Relaxed structures from a DFT study of Cd on Y's site in YAl3N4 (Cm)

They can include metastable forms and reference structures, such as a clean host or a free molecule. Learned potentials proposed many of the starting structures, and made any amorphous part.

A periodic cell (Al27CdN36Y8, charge -1), relaxed in r2SCAN with forces of up to 0.12 eV/Å left:
72
Lattice="0 -9.8123 0 9.1326 0 5.0285 -8.6343 -4.9061 5.0669" pbc="T T T"
N 0.144 -4.905 1.295
N 0.159 -8.207 1.363
N 0.159 -1.601 1.362
Al 1.848 -8.21 2.072
Al 1.839 -4.904 2.06
Al 1.849 -1.597 2.072
Al -1.321 -8.205 2.434
Al -1.318 -4.908 2.431
Al -1.321 -1.608 2.433
N 4.718 -8.177 3.43
N -1.204 -6.547 3.422
N 4.716 -4.909 3.423
N -1.201 -3.267 3.42
N 4.719 -1.642 3.43
N -1.218 -9.814 3.466
N 1.283 -4.903 3.938
N -4.637 -9.809 3.963
N 1.296 -8.179 3.965
N -4.64 -6.532 3.972
N -4.636 -3.274 3.971
N 1.296 -1.627 3.966
Al -5.521 -11.45 4.477
Al 0.402 -9.81 4.476
Al -5.522 -8.171 4.479
Al 6.338 -8.183 4.458
Al 0.403 -6.544 4.46
Al -5.564 -4.904 4.511
Al 6.336 -4.903 4.455
Al 0.403 -3.261 4.46
Al 6.34 -1.622 4.458
Y 3.225 -8.171 5.04
Y -2.699 -6.543 5.036
Y 3.215 -4.903 5.031
Y -2.696 -3.271 5.036
Y 3.227 -1.64 5.04
Y -2.714 -9.814 5.058
Y -8.616 -8.109 5.059
N -2.566 -11.456 6.398
N 3.36 -9.811 6.384
N -2.565 -8.172 6.397
N 3.357 -6.533 6.388
N -2.555 -4.908 6.379
N 3.358 -3.277 6.389
N -5.817 -11.45 6.518
N 0.101 -9.81 6.519
N -5.816 -8.171 6.52
N 6.021 -8.175 6.502
N 0.104 -6.54 6.505
N 6.027 -4.905 6.497
N 0.104 -3.268 6.506
N 6.023 -1.631 6.5
N -5.765 -4.904 6.556
Al -0.861 -11.45 7.141
Al 5.066 -9.81 7.124
Al -0.86 -8.171 7.14
Al 5.063 -6.537 7.13
Al 5.064 -3.272 7.129
Al -0.855 -4.906 7.152
Al -4.049 -11.456 7.508
Al 1.876 -9.815 7.499
Al -4.048 -8.174 7.508
Al 1.869 -6.532 7.51
Al -4.022 -4.909 7.512
Al 1.867 -3.286 7.507
N 2.012 -11.45 8.466
N 2.011 -8.18 8.467
N 2.004 -4.908 8.467
N -1.427 -11.445 9.007
N -1.426 -8.172 9.007
N -1.485 -4.902 8.963
Cd 0.443 -4.904 10.029
Y 0.515 -11.515 10.083

A periodic cell (Al27CdN36Y8, charge +1), relaxed in r2SCAN with forces of up to 0.52 eV/Å left:
72
Lattice="0 -9.8123 0 9.1326 0 5.0285 -8.6343 -4.9061 5.0669" pbc="T T T"
Y 0.041 -6.809 0.172
Y 0.042 -2.998 0.168
N 0.145 -4.904 1.153
N 0.158 -8.994 1.462
N 0.157 -0.819 1.46
Al 1.808 -4.905 2.032
Al 1.933 -8.355 2.134
Al 1.934 -1.457 2.133
Al -1.313 -4.905 2.316
Al -1.395 -11.271 2.481
Al -1.393 -8.351 2.478
N -1.091 -6.61 3.219
N -1.093 -3.2 3.222
N 4.747 -4.907 3.39
N 4.697 -8.189 3.455
N 4.696 -1.624 3.454
N -1.333 -9.811 3.659
N 1.302 -4.906 3.897
N 1.298 -11.403 3.956
N -4.709 -9.81 4.027
N 1.301 -8.222 3.957
N -4.587 -6.562 3.975
N 7.288 -6.575 4.016
N -4.591 -3.247 3.973
N 7.289 -3.235 4.016
Al 0.456 -6.562 4.397
Al 0.454 -3.251 4.397
Al -5.561 -11.476 4.489
Al 6.309 -8.18 4.464
Al -5.56 -8.146 4.489
Al -5.462 -4.906 4.511
Al 6.397 -4.905 4.463
Al 6.308 -1.631 4.464
Al 0.362 -9.812 4.567
Y -2.596 -6.588 4.946
Y -2.6 -3.228 4.946
Y 3.244 -4.906 5.021
Y 3.211 -11.4 5.078
Y 3.212 -8.223 5.079
Y -2.838 -9.815 5.229
N -2.565 -4.908 6.242
N -2.564 -11.535 6.449
N -2.566 -8.095 6.449
N 3.369 -6.554 6.369
N 3.367 -3.256 6.369
N -5.936 -11.519 6.521
N 6.022 -11.408 6.512
N 3.292 -9.812 6.488
N 6.021 -8.215 6.514
N -5.935 -8.103 6.522
N 0.104 -6.538 6.452
N -5.655 -4.906 6.541
N 6.021 -4.904 6.487
N 0.107 -3.278 6.454
N 0.079 -9.813 6.572
Al -0.889 -4.908 7.033
Al 5.065 -6.547 7.122
Al 5.063 -3.261 7.121
Al -0.843 -11.472 7.189
Al 5.007 -9.811 7.187
Al -0.845 -8.154 7.189
Al -4.062 -11.498 7.533
Al -4.063 -8.127 7.533
Al 1.882 -6.544 7.471
Al -3.938 -4.906 7.494
Al 1.881 -3.27 7.474
Al 1.801 -9.813 7.602
N 2.137 -4.908 8.406
N 1.907 -11.496 8.556
N 1.908 -8.131 8.554
N -1.585 -4.906 8.871
Cd 0.393 -4.902 9.526

A periodic cell (Al27CdN36Y8, charge +3, atomic moments summing to 1.4 μB), relaxed in r2SCAN with forces of up to 0.54 eV/Å left:
72
Lattice="0 -9.8123 0 9.1326 0 5.0285 -8.6343 -4.9061 5.0669" pbc="T T T"
Y 0.098 -2.894 0.229
N 1.387 -0.938 1.073
N 0.026 -8.13 1.264
N 0.158 -4.725 1.297
Al 1.662 -8.068 2.073
Al 1.845 -4.92 2.085
Al -1.385 -8.153 2.416
Al -1.342 -4.897 2.405
Al 2.565 -1.791 2.457
Al -1.73 -11.399 2.591
N -1.191 -3.172 3.315
N 4.5 -1.682 3.347
N -1.216 -9.846 3.371
N -1.253 -6.514 3.428
N 4.754 -8.187 3.476
N 4.756 -4.979 3.467
N 1.214 -8.197 3.902
N 1.249 -4.923 3.93
N 1.396 -1.664 3.935
N 6.96 -0.084 3.88
N -4.615 -9.835 4.006
N -4.715 -6.573 3.962
N -4.655 -3.34 3.987
N 7.296 -3.273 4.048
Al -5.619 -4.947 4.259
Al 0.411 -9.854 4.425
Al 0.427 -3.263 4.418
Al -5.529 -11.489 4.468
Al -5.549 -8.23 4.497
Al 0.352 -6.553 4.461
Al 6.363 -4.931 4.5
Al 6.308 -1.765 4.541
Al 6.317 -8.096 4.577
Y 3.153 -8.184 4.988
Y -2.769 -6.596 5.046
Y 3.188 -4.951 5.024
Y -2.689 -3.337 5.033
Y -2.661 -9.824 5.101
Y 3.24 -11.449 5.25
N -6.239 -5.012 6.345
N -2.459 -4.966 6.345
N -2.591 -11.513 6.376
N 3.302 -9.721 6.447
N 3.315 -6.586 6.391
N 3.33 -3.368 6.43
N -5.869 -11.49 6.528
N 0.088 -9.853 6.485
N -2.5 -8.194 6.452
N 5.992 -8.173 6.532
N 0.131 -6.605 6.486
N 6.015 -4.937 6.511
N 0.09 -3.287 6.45
N 5.897 -1.653 6.48
N -5.707 -8.279 6.557
Al -0.742 -4.97 7.043
Al -0.879 -11.485 7.131
Al 5.019 -6.565 7.125
Al 4.982 -9.721 7.177
Al -0.803 -8.202 7.184
Al 5.013 -3.383 7.151
Al -4.049 -11.503 7.513
Al 1.807 -9.809 7.531
Al -3.955 -8.327 7.525
Al 1.825 -6.607 7.489
Al 1.799 -3.296 7.473
Al -3.343 -4.919 7.899
N 2.007 -11.481 8.433
N 1.858 -4.948 8.406
N 1.884 -8.214 8.605
N -1.402 -11.467 9.015
Cd 0.283 -14.499 9.874
Y 0.533 -11.329 10.055

A periodic cell (Al27CdN36Y8, atomic moments summing to 0.8 μB), relaxed in r2SCAN with forces of up to 0.23 eV/Å left:
72
Lattice="0 -9.8123 0 9.1326 0 5.0285 -8.6343 -4.9061 5.0669" pbc="T T T"
Y 0.024 -6.637 0.014
N 0.147 -4.905 1.258
N 0.156 -8.316 1.393
N 0.156 -1.494 1.392
Al 1.887 -8.236 2.105
Al 1.837 -4.906 2.058
Al 1.886 -1.573 2.104
Al -1.323 -4.904 2.393
Al -1.366 -11.389 2.452
Al -1.365 -8.232 2.453
N 4.715 -8.176 3.432
N -1.174 -6.551 3.369
N 4.725 -4.905 3.413
N -1.175 -3.257 3.371
N 4.714 -1.637 3.43
N -1.24 -9.811 3.498
N 1.294 -4.905 3.93
N 1.302 -11.436 3.969
N -4.65 -9.811 3.977
N 1.303 -8.188 3.969
N -4.625 -6.541 3.976
N -4.627 -3.267 3.974
Al 0.421 -6.547 4.45
Al 6.351 -4.904 4.449
Al 0.419 -3.264 4.449
Al -5.529 -11.454 4.477
Al 0.399 -9.812 4.494
Al -5.525 -8.169 4.477
Al 6.332 -8.185 4.45
Al -5.539 -4.905 4.505
Al 6.332 -1.625 4.451
Y -2.671 -6.546 5.018
Y 3.225 -4.91 5.03
Y -2.674 -3.272 5.017
Y 3.229 -11.439 5.054
Y -2.74 -9.812 5.094
Y 3.229 -8.183 5.054
Y -8.606 -8.079 5.08
N -2.567 -11.475 6.402
N 3.343 -9.812 6.404
N -2.565 -8.154 6.403
N 3.355 -6.535 6.388
N -2.56 -4.908 6.355
N 3.352 -3.279 6.387
N -5.844 -11.462 6.521
N 0.094 -9.811 6.521
N -5.846 -8.16 6.521
N 6.019 -8.184 6.502
N 0.1 -6.537 6.49
N -5.756 -4.905 6.548
N 6.025 -4.904 6.49
N 0.101 -3.272 6.491
N 6.018 -1.625 6.5
Al -0.858 -11.454 7.145
Al 5.046 -9.81 7.136
Al -0.856 -8.17 7.146
Al 5.058 -6.535 7.128
Al -0.863 -4.904 7.131
Al 5.055 -3.274 7.128
Al -4.05 -11.461 7.509
Al 1.857 -9.812 7.51
Al -4.049 -8.163 7.507
Al 1.865 -6.527 7.495
Al -4.012 -4.906 7.505
Al 1.864 -3.284 7.497
N 1.983 -11.454 8.481
N 1.985 -8.17 8.48
N 2.011 -4.907 8.472
N -1.403 -11.453 9.019
N -1.401 -8.167 9.021
N -1.477 -4.904 8.957
Cd 0.439 -4.905 9.962

A periodic cell (Al27CdN36Y8, charge +2, atomic moments summing to 0.7 μB), relaxed in r2SCAN with forces of up to 0.28 eV/Å left:
72
Lattice="0 -9.8123 0 9.1326 0 5.0285 -8.6343 -4.9061 5.0669" pbc="T T T"
Y 0.036 -6.8 0.182
Y 0.038 -3.003 0.178
N 0.146 -4.902 1.14
N 0.173 -9.085 1.53
N 0.173 -0.73 1.53
Al 1.821 -4.904 2.02
Al 2.023 -8.333 2.128
Al 2.021 -1.476 2.128
Al -1.33 -4.903 2.301
Al -1.453 -11.28 2.501
Al -1.453 -8.342 2.498
N -1.099 -6.609 3.197
N -1.1 -3.199 3.201
N 4.753 -4.905 3.383
N 4.681 -8.19 3.453
N 4.682 -1.62 3.452
N -1.36 -9.81 3.658
N 1.279 -11.397 3.905
N 1.28 -8.227 3.904
N 1.301 -4.905 3.876
N -4.717 -9.809 4.013
N -4.589 -6.562 3.963
N -4.592 -3.245 3.962
Al 0.447 -6.553 4.372
Al 0.444 -3.258 4.374
Al -5.562 -11.474 4.473
Al 6.297 -8.17 4.462
Al -5.562 -8.146 4.473
Al -5.446 -4.905 4.496
Al 6.399 -4.904 4.457
Al 6.297 -1.638 4.462
Al 0.344 -9.812 4.558
Y -2.601 -6.583 4.945
Y -2.604 -3.228 4.946
Y 3.244 -4.908 5.013
Y 3.187 -11.401 5.077
Y 3.188 -8.224 5.076
Y -2.86 -9.815 5.239
N -2.559 -4.907 6.245
N -2.556 -11.538 6.448
N -2.558 -8.089 6.446
N 3.361 -6.555 6.365
N 0.113 -6.536 6.437
N 0.116 -3.278 6.439
N 3.36 -3.259 6.365
N -5.927 -11.515 6.509
N 3.28 -9.813 6.48
N 6.012 -8.215 6.502
N -5.926 -8.105 6.51
N -5.635 -4.905 6.519
N 6.015 -4.903 6.473
N 6.013 -1.594 6.5
N 0.085 -9.811 6.558
Al -0.882 -4.907 7.013
Al 5.058 -6.541 7.114
Al 5.056 -3.267 7.114
Al -0.835 -11.471 7.18
Al 4.991 -9.81 7.18
Al -0.838 -8.153 7.181
Al -4.045 -11.494 7.535
Al -4.046 -8.129 7.535
Al 1.876 -6.549 7.464
Al -3.927 -4.905 7.491
Al 1.876 -3.265 7.466
Al 1.796 -9.813 7.605
N 2.128 -4.908 8.422
N 1.895 -11.499 8.561
N 1.896 -8.127 8.559
N -1.58 -4.903 8.877
N -1.34 -11.483 9.08
N -1.34 -8.137 9.081
Cd 0.385 -4.901 9.503

A periodic cell (Al54CdN72Y17, charge -1), relaxed in r2SCAN with forces of up to 0.18 eV/Å left:
144
Lattice="-6.4205 -3.2708 -10.0826 -5.9223 -11.4476 0.0128 -11.8446 6.5415 0.0256" pbc="T T T"
Y -12.327 -4.918 -10.067
Y -18.258 -3.23 -10.051
Y -12.33 -1.637 -10.065
Y -18.266 -9.802 -10.047
Y -18.267 -6.538 -10.047
N -12.177 -13.133 -8.696
N -12.189 -9.874 -8.747
N -18.089 -8.169 -8.703
N -12.19 -6.567 -8.728
N -18.106 -4.883 -8.717
N -12.198 -3.278 -8.722
N -18.115 -1.571 -8.731
N -12.186 0.002 -8.717
N -18.103 1.687 -8.681
N -15.438 -9.819 -8.598
N -21.303 -8.175 -8.552
N -9.525 -8.183 -8.617
N -15.44 -6.536 -8.596
N -21.354 -4.919 -8.587
N -9.532 -4.907 -8.614
N -15.448 -3.255 -8.597
N -9.529 -1.642 -8.613
N -15.434 0.018 -8.597
Al -10.487 -9.837 -7.999
Al -16.391 -8.178 -7.965
Al -22.331 -6.582 -7.969
Al -10.483 -6.546 -7.99
Al -16.406 -4.894 -7.97
Al -10.488 -3.274 -7.986
Al -16.416 -1.602 -7.978
Al -10.478 -0.008 -7.981
Al -16.412 1.682 -7.98
Al -13.662 -9.842 -7.626
Al -19.571 -8.173 -7.59
Al -13.672 -6.552 -7.619
Al -19.59 -4.899 -7.606
Al -7.742 -4.871 -7.644
Al -13.679 -3.27 -7.613
Al -7.739 -1.676 -7.644
Al -19.591 -1.612 -7.614
Al -13.672 0.005 -7.612
N -13.546 -11.471 -6.637
N -13.545 -8.195 -6.643
N -19.448 -6.531 -6.615
N -7.63 -6.523 -6.648
N -13.552 -4.914 -6.631
N -19.465 -3.255 -6.631
N -7.644 -3.273 -6.606
N -13.551 -1.634 -6.623
N -13.527 1.635 -6.619
N -11.051 -9.821 -6.125
N -16.956 -8.174 -6.093
N -11.054 -6.546 -6.118
N -16.968 -4.894 -6.101
N -11.06 -3.273 -6.115
N -16.977 -1.621 -6.108
N -5.116 -1.644 -6.116
N -11.042 -0.005 -6.108
N -16.965 1.645 -6.089
Al -11.935 -11.463 -5.609
Al -11.937 -8.186 -5.609
Al -17.849 -6.535 -5.58
Al -6.017 -6.524 -5.62
Al -11.941 -4.91 -5.601
Al -17.861 -3.259 -5.59
Al -6.019 -3.269 -5.604
Al -11.939 -1.635 -5.596
Al -11.924 1.635 -5.592
Y -9.116 -9.812 -5.043
Y -15.027 -8.179 -5.008
Y -20.951 -6.544 -5.009
Y -9.121 -6.53 -5.035
Y -15.045 -4.905 -5.006
Y -9.139 -3.27 -5.014
Y -15.055 -1.632 -5.012
Y -9.107 -0.011 -5.028
Y -15.037 1.639 -5.018
N -8.986 -11.444 -3.695
N -8.988 -8.175 -3.689
N -14.909 -6.54 -3.662
N -8.986 -4.91 -3.67
N -14.909 -3.268 -3.664
N -8.981 -1.636 -3.667
N -14.901 0.003 -3.668
N -8.979 1.629 -3.679
N -14.904 3.271 -3.665
N -12.241 -8.176 -3.563
N -6.317 -6.54 -3.571
N -12.238 -4.907 -3.555
N -18.162 -3.264 -3.552
N -6.318 -3.272 -3.56
N -12.235 -1.639 -3.551
N -6.317 -0.002 -3.575
N -12.232 1.635 -3.554
N -18.161 -6.541 -3.549
Al -7.283 -8.176 -2.944
Al -13.207 -6.539 -2.92
Al -19.122 -4.902 -2.905
Al -7.277 -4.907 -2.938
Al -13.208 -3.273 -2.919
Al -7.272 -1.636 -2.937
Al -13.198 0 -2.927
Al -7.272 1.632 -2.941
Al -13.199 3.275 -2.926
Al -10.468 -8.18 -2.576
Al -10.47 -4.911 -2.565
Al -4.544 -3.272 -2.585
Al -10.467 -1.634 -2.564
Al -16.388 -0.002 -2.558
Al -4.542 -0.001 -2.592
Al -10.463 1.639 -2.569
Al -16.396 -6.529 -2.543
Al -16.396 -3.282 -2.543
N -10.351 -9.812 -1.595
N -10.35 -6.547 -1.582
N -16.261 -4.906 -1.585
N -4.418 -4.906 -1.602
N -10.346 -3.273 -1.579
N -16.256 -1.631 -1.581
N -4.425 -1.636 -1.607
N -10.341 0 -1.582
N -10.333 3.268 -1.593
N -7.852 -8.182 -1.079
N -13.769 -6.535 -1.053
N -7.845 -4.91 -1.068
N -13.77 -3.273 -1.053
N -7.841 -1.635 -1.066
N -13.762 0.004 -1.061
N -1.978 0.002 -1.133
N -7.839 1.637 -1.072
N -13.77 3.277 -1.062
Al -8.725 -9.828 -0.564
Al -8.728 -6.553 -0.559
Al -8.727 -3.273 -0.554
Al -2.8 -1.619 -0.577
Al -8.728 0.003 -0.555
Al -8.729 3.276 -0.557
Al -14.694 -4.903 -0.516
Al -14.65 -1.634 -0.546
Al -14.647 1.645 -0.55
Cd -5.977 -11.447 -0.053
Y -5.913 -8.284 0.007
Y -5.91 -4.944 0.013
Y -11.834 3.38 0.022

A periodic cell (Al54CdN72Y17, charge +1), relaxed in r2SCAN with forces of up to 0.15 eV/Å left:
144
Lattice="-6.4205 -3.2708 -10.0826 -5.9223 -11.4476 0.0128 -11.8446 6.5415 0.0256" pbc="T T T"
Y -12.297 -11.805 -9.951
Y -18.208 0.354 -9.927
N -12.177 -10.011 -8.822
N -12.179 -6.613 -8.762
N -18.116 -4.836 -8.758
N -12.221 -3.288 -8.775
N -18.113 -1.439 -8.797
N -18.054 -8.159 -8.749
N -12.191 -0.007 -8.74
N -15.425 -9.838 -8.623
N -21.188 -8.176 -8.578
N -9.527 -8.206 -8.638
N -15.437 -6.528 -8.633
N -21.426 -4.999 -8.61
N -9.52 -4.893 -8.631
N -6.238 -4.111 -8.617
N -15.464 -3.224 -8.625
N -6.24 -2.435 -8.622
N -9.517 -1.672 -8.636
N -15.512 0.1 -8.624
Al -10.492 -9.876 -8.03
Al -16.368 -8.176 -8.002
Al -10.486 -6.568 -8.012
Al -16.41 -4.876 -8.004
Al -10.536 -3.281 -8.013
Al -16.424 -1.57 -8.01
Al -10.481 -0.011 -8.003
Al -22.225 -6.707 -7.926
Al -16.298 1.804 -7.924
Al -13.651 -9.888 -7.691
Al -13.673 -6.573 -7.664
Al -19.588 -1.577 -7.674
Al -19.484 -8.167 -7.595
Al -19.579 -4.898 -7.631
Al -7.821 -4.745 -7.597
Al -13.684 -3.268 -7.641
Al -7.816 -1.808 -7.598
Al -13.668 0.032 -7.625
N -13.473 -11.569 -6.766
N -7.558 -6.432 -6.773
N -13.523 -8.245 -6.704
N -13.559 -4.936 -6.67
N -19.464 -3.219 -6.689
N -13.562 -1.615 -6.664
N -19.437 -6.515 -6.635
N -13.519 1.643 -6.618
N -7.724 -3.278 -6.453
N -11.051 -9.842 -6.172
N -11.108 -3.278 -6.163
N -16.985 -1.608 -6.151
N -16.957 -8.17 -6.125
N -11.015 -6.559 -6.135
N -16.963 -4.882 -6.133
N -5.093 -1.686 -6.139
N -11.006 -0.008 -6.123
N -16.921 1.674 -6.096
Al -11.894 -11.492 -5.655
Al -11.922 -8.2 -5.647
Al -17.833 -6.524 -5.606
Al -11.948 -4.934 -5.637
Al -17.858 -3.248 -5.634
Al -11.947 -1.623 -5.628
Al -17.821 0.041 -5.633
Al -11.9 1.631 -5.593
Al -6.035 -3.277 -5.544
Y -9.122 -9.79 -5.09
Y -15.015 -8.187 -5.069
Y -9.046 -6.538 -5.086
Y -15.06 -1.624 -5.051
Y -9.038 -0.002 -5.086
Y -15.04 -4.903 -5.032
Y -14.992 1.636 -4.967
Y -15.005 4.869 -5.024
Y -9.27 -3.274 -4.936
N -9.026 -11.437 -3.766
N -8.96 -8.17 -3.707
N -14.903 -6.567 -3.704
N -8.978 -4.959 -3.683
N -14.894 -3.248 -3.7
N -8.987 -1.587 -3.686
N -14.911 -0.031 -3.652
N -9.011 1.637 -3.711
N -12.24 -8.186 -3.608
N -18.162 -6.527 -3.572
N -6.305 -6.54 -3.601
N -12.232 -4.918 -3.587
N -18.159 -3.273 -3.587
N -6.308 -3.273 -3.553
N -12.226 -1.639 -3.585
N -6.333 -0.002 -3.621
N -12.244 1.633 -3.563
N -14.875 3.274 -3.619
Al -13.197 -6.552 -2.96
Al -19.17 -4.896 -3.003
Al -13.187 -3.269 -2.954
Al -7.282 -1.628 -2.953
Al -7.295 1.641 -2.974
Al -7.253 -8.18 -2.944
Al -7.272 -4.916 -2.949
Al -13.196 -0.02 -2.931
Al -13.162 3.276 -2.892
Al -10.47 -8.176 -2.623
Al -16.386 -6.552 -2.603
Al -10.462 -4.945 -2.576
Al -16.38 -3.259 -2.601
Al -4.552 -3.274 -2.586
Al -10.471 -1.611 -2.579
Al -4.556 0.002 -2.624
Al -10.486 1.642 -2.58
Al -16.396 -0.013 -2.544
N -16.138 -4.906 -1.672
N -10.365 -9.801 -1.625
N -10.316 -6.575 -1.595
N -4.397 -4.9 -1.605
N -10.335 -3.281 -1.63
N -4.439 -1.634 -1.621
N -10.36 0.007 -1.596
N -10.422 3.287 -1.552
N -16.335 -1.654 -1.527
N -2.077 -0.001 -1.211
N -13.748 -6.552 -1.09
N -7.826 -4.919 -1.083
N -13.746 -3.263 -1.085
N -7.857 -1.628 -1.092
N -13.774 -0.015 -1.062
N -7.877 1.656 -1.103
N -7.757 -8.212 -1.047
N -13.677 3.294 -0.999
Al -8.759 -9.814 -0.596
Al -8.691 -6.575 -0.571
Al -14.613 -4.904 -0.554
Al -8.724 -3.283 -0.588
Al -14.658 -1.65 -0.564
Al -2.833 -1.636 -0.596
Al -8.745 0.007 -0.579
Al -14.624 1.65 -0.552
Al -8.751 3.294 -0.59
Cd -17.867 -4.909 -0.529
Y -11.819 -6.538 0.006
Y -5.893 -5.02 -0.007
Y -11.814 -3.232 0.001
Y -5.935 -1.683 -0.01
Y -11.841 0.118 0.009
Y -5.943 1.634 -0.025

A periodic cell (Al54CdN72Y17, charge +3, atomic moments summing to 1.3 μB), relaxed in r2SCAN with forces of up to 0.16 eV/Å left:
144
Lattice="-6.4205 -3.2708 -10.0826 -5.9223 -11.4476 0.0128 -11.8446 6.5415 0.0256" pbc="T T T"
Y -18.279 -6.481 -10.05
Y -12.359 -4.917 -10.037
Y -18.234 -3.124 -10.014
Y -18.146 0.413 -9.834
N -16.767 2.334 -8.969
N -21.699 -8.269 -8.768
N -17.988 -8.149 -8.759
N -12.227 -13.118 -8.719
N -12.166 -9.837 -8.719
N -12.193 -6.58 -8.715
N -18.092 -4.831 -8.712
N -12.211 -3.244 -8.725
N -18.05 -1.392 -8.74
N -12.116 0.016 -8.746
N -15.378 -9.823 -8.592
N -9.497 -8.173 -8.59
N -15.404 -6.526 -8.588
N -21.356 -4.93 -8.554
N -9.582 -4.896 -8.616
N -15.443 -3.261 -8.59
N -9.521 -1.639 -8.599
N -15.27 -0.085 -8.566
Al -16.271 -8.182 -8.086
Al -10.478 -9.807 -7.969
Al -10.52 -6.596 -7.967
Al -16.392 -4.889 -7.959
Al -10.537 -3.214 -7.97
Al -16.359 -1.623 -7.965
Al -10.436 0.011 -7.991
Al -10.595 -12.954 -7.942
Al -13.63 -9.832 -7.592
Al -13.658 -6.551 -7.594
Al -19.57 -4.865 -7.602
Al -13.674 -3.288 -7.602
Al -19.564 -1.572 -7.644
Al -7.773 -1.649 -7.649
Al -13.507 -0.12 -7.591
Al -15.646 1.48 -7.577
Al -8.099 -4.842 -7.484
Al -18.848 -8.138 -7.191
N -7.549 -6.421 -6.737
N -7.582 -3.306 -6.667
N -13.737 1.632 -6.708
N -13.554 -11.48 -6.615
N -13.576 -8.19 -6.592
N -19.399 -6.476 -6.563
N -13.516 -4.915 -6.628
N -19.439 -3.197 -6.65
N -13.498 -1.683 -6.575
N -11.056 -9.824 -6.104
N -17.196 -8.217 -6.135
N -11.022 -6.566 -6.096
N -16.925 -4.87 -6.068
N -10.998 -3.284 -6.091
N -16.956 -1.606 -6.114
N -5.121 -1.642 -6.117
N -11.079 -0.006 -6.097
N -16.812 1.628 -6.088
Al -11.947 -11.45 -5.57
Al -11.947 -8.193 -5.565
Al -11.907 -4.923 -5.593
Al -5.963 -3.296 -5.631
Al -17.844 -3.231 -5.587
Al -17.792 0.034 -5.6
Al -17.851 -6.406 -5.453
Al -11.911 -1.683 -5.539
Al -11.934 1.532 -5.454
Y -15.169 -8.186 -5.07
Y -9.109 -9.819 -5.048
Y -9.07 -6.562 -5.043
Y -14.985 -4.911 -4.987
Y -9.074 -3.259 -4.983
Y -15.037 -1.64 -5.004
Y -9.118 -0.004 -5.007
Y -15.031 4.881 -5.006
Y -14.96 1.653 -4.779
N -9.001 -11.458 -3.693
N -9.004 -8.183 -3.694
N -14.955 -6.602 -3.675
N -9.006 -4.936 -3.688
N -8.987 -1.628 -3.654
N -9.046 1.674 -3.687
N -12.247 -8.194 -3.553
N -6.316 -6.535 -3.597
N -12.27 -4.928 -3.568
N -18.191 -3.256 -3.566
N -14.918 -3.269 -3.647
N -6.316 -3.283 -3.598
N -14.886 -0.062 -3.591
N -6.344 0 -3.574
N -18.164 -6.531 -3.512
N -12.224 -1.658 -3.534
N -12.289 1.619 -3.525
N -14.868 3.341 -3.541
Al -7.3 -8.178 -2.95
Al -13.218 -6.59 -2.964
Al -7.311 1.644 -2.96
Al -7.298 -11.437 -2.935
Al -7.29 -4.917 -2.946
Al -13.197 -3.278 -2.934
Al -7.274 -1.63 -2.929
Al -13.189 -0.063 -2.849
Al -13.164 3.307 -2.808
Al -10.481 -8.187 -2.573
Al -16.433 -6.553 -2.552
Al -10.492 -4.927 -2.569
Al -16.445 -3.247 -2.587
Al -4.562 -0.004 -2.588
Al -4.573 -3.253 -2.55
Al -10.469 -1.648 -2.544
Al -16.396 -0.014 -2.521
Al -10.484 1.636 -2.515
N -16.335 -4.9 -1.658
N -10.357 -9.826 -1.592
N -10.381 -6.556 -1.571
N -4.384 -4.895 -1.589
N -10.362 -3.29 -1.577
N -16.289 -1.642 -1.553
N -4.448 -1.634 -1.572
N -10.366 -0.012 -1.572
N -10.444 3.269 -1.482
N -7.873 -8.187 -1.091
N -13.819 -6.556 -1.097
N -7.848 -4.92 -1.085
N -13.784 -3.284 -1.064
N -7.849 -1.643 -1.07
N -1.997 -0.022 -1.116
N -7.879 1.633 -1.099
N -13.748 -0.016 -0.999
N -13.639 3.304 -0.925
Al -14.692 -4.905 -0.806
Al -8.757 -9.815 -0.556
Al -8.746 -6.554 -0.579
Al -8.732 -3.281 -0.575
Al -2.822 -1.642 -0.577
Al -8.739 -0.014 -0.56
Al -8.742 3.247 -0.569
Al -14.671 -1.639 -0.531
Al -14.608 1.66 -0.507
Cd -6.041 -11.293 -0.146
Y -5.96 -8.21 0.012
Y -11.897 -6.516 0.021
Y -5.915 -4.933 0.006
Y -5.941 1.643 -0.015
